DFT results

With r2SCAN, we obtain for Lu7Ni2Te2 (space group Imm2) an optical absorption per unit volume of a small spherical particle in water between 400 and 700 nm of 18 μm²/μm³ and an optical absorption per unit volume of a small spherical particle in water between 700 and 1350 nm of 6.7 μm²/μm³.
With r2SCAN+U, we obtain for Bi2CuO4 (bismuth cuprate) (space group I4/mmm) a d_NN(Cu–O) of 1.97 angstrom and a d_NN(Bi–O) of 2.34 angstrom.
Calculations on C15H20Cl2SiZr (space group P-1) with r2SCAN+rVV10 shifted to the HSE06 gap yield a direct absorption edge (α = 1 μm⁻¹) of 3.89 eV, a calculated offset of the absorption onset above the band gap of 0.05 eV, a direct absorption edge (α = 10 μm⁻¹) of 3.89 eV, an α_dir(589 nm) of 0.00 per μm and a theoretical maximum power conversion efficiency of a 0.5 μm thick solar cell from direct absorption of 0.1 %.
With r2SCAN, we obtain for HgCd5O6 (space group C2/m) a shear modulus G of 37.4 GPa, a Young modulus of 103 GPa, a Poisson's coefficient ν of 0.38, a density of 8.97 g/cm^3, a bulk modulus B of 145 GPa and a universal anisotropy index A^U of 0.54.
Calculations on Cs2KUSe4 (space group P2/m) with r2SCAN+rVV10 yield a net magnetic moment μ of 0.0 μB/atom.
Calculations on Zn2HfO4 (space group C2/m) with r2SCAN yield a m_h at 30° to the (001) plane normal of 1.2 m₀, a hole eff. mass (b direction) of 1.9 m₀ and an effective hole mass along a direction 30° from the a axis of 2.0 m₀.
With r2SCAN+rVV10, we obtain for CsH2Te (space group Cmcm) an ω_p of 2.80 eV, a Fermi-surface rms average of v_F of 10.3 ×10⁵ m/s, a ρ_0 × λ of 71.7 ×10⁻¹⁶ Ω m², a minimum plasma energy ħω_p of 0.04 eV, a plasma frequency along the direction where it is highest of 4.84 eV and a resistivity–mean free path product along the best axis of 23.9 ×10⁻¹⁶ Ω m².
With r2SCAN, we obtain for ordered Ta0.25Nb0.75W (space group Pmmm) an optical absorption per unit volume of a small spherical particle in water between 400 and 700 nm of 13 μm²/μm³ and an optical absorption per unit volume of a small spherical particle in water between 700 and 1350 nm of 4.2 μm²/μm³.